DFT results

HSE06 predicts that CV2 (space group P-3m1) (+2.4% uniaxial strain along [0001], other dimensions held) has an electronic density of states near the Fermi level (within about 0.2 eV) of 0.299 states/eV per atom, a mean Fermi velocity ⟨v_F⟩ of 2.621 10⁵ m/s, an energy difference ΔE with respect to the unstrained lattice of 9.317 meV per atom and a uniaxial normal stress (compression negative) of 10.93 GPa.